First-principles data

Crystal	Space group	Functional	Formation energy from the elements [eV/atom]
CdPbTe$_2$	No. 166	r2SCAN	-0.45